DFT results

Within r2SCAN meta-GGA, Ca3In7Ir4 (C2/m) is found to have an interband ε2 (3 eV) of 8.2 and an interband ε2 (5 eV) of 6.3.
Within r2SCAN meta-GGA, B6VZr2 (P6/mmm) is found to have a mean Bader charge (Zr) of 1.65 e, a mean Bader charge (V) of 1.26 e and a mean Bader charge (B) of -0.76 e.
Ac2CoNiO6 (R-3) was studied in r2SCAN+U, where its volume equals 12 Å³/atom.
Within r2SCAN meta-GGA, Ni2TaGa (P63/mmc) is found to have a colour CIELAB (L*) of 78, a colour CIELAB (a*) of -6, a colour CIELAB (b*) of 0.00 and a colour CIELAB (C*) of 6.
Within r2SCAN+rVV10, Mn12Rb7Sb12 (C2/m) is found to have a nearest neighbours (Mn–Sb) of 2.66 Å and a nearest neighbours (Rb–Sb) of 3.59 Å.
BaCoGe2Ni (I-4m2) was studied in r2SCAN meta-GGA, where its mean Bader basin volume (Ba) equals 26.3 Å³, its mean Bader basin volume (Co) equals 14.8 Å³, its mean Bader basin volume (Ni) equals 15.1 Å³ and its mean Bader basin volume (Ge) equals 22.6 Å³.
Within r2SCAN meta-GGA, InLa2Pt3Zn4 (P-4m2) is found to have a resistivity times mean free path along worst axis of 31.8 ×10⁻¹⁶ Ω m².
Within r2SCAN meta-GGA, Au2PdSn3 (R-3c) is found to have a nearest neighbours (Au–Au) of 2.78 Å and a nearest neighbours (Pd–Sn) of 2.79 Å.
Within r2SCAN meta-GGA, Cu3P2Y (C2/m) is found to have a mean interband ε2 from 800 to 2500 nm of 15.
Ba2In2MgP4 (C2/m) was studied in r2SCAN+rVV10, where its volume equals 26 Å³/atom.
C12H10Br2N2Zn (P-1) was studied in HSE06 hybrid DFT, where its theoretical least direct gap equals 3.26 eV and its theoretical band gap with spin-orbit coupling equals 3.25 eV.
ZnRe2O8 (zinc perrhenate) (P-3m1) was studied in HSE06 hybrid DFT, where its theoretical band gap equals 5.6 eV.
CdGa2Br2Cl6 (P-3) was studied in r2SCAN+rVV10, where its mean electron mass equals 0.48 m_e.
BS4Se3Y8 (R-3m) was studied in r2SCAN meta-GGA, where its states at the Fermi level equals 0.27 per eV per atom.
Within r2SCAN meta-GGA, Sc4PdAu3 (Pmmm) (remark: metallic, and in good metals electrons carry most of the heat) is found to have a bulk over shear modulus of 2.99, a longitudinal sound speed of 4.21 km/s, a transverse sound speed of 2.03 km/s, a mean sound speed of 2.28 km/s, a Debye temperature of 254 K and a minimum lattice thermal conductivity of 0.65 W/(m K).
HO5PSn (P-1) was studied in r2SCAN meta-GGA, where its electrons per atom (filled shells, P 3p) equals 1.0, its band centre from the valence band top (filled shells, P 3p) equals -4.99 eV, its electrons per atom (filled shells, O 2p) equals 5.0 and its band centre from the valence band top (filled shells, O 2p) equals -2.82 eV.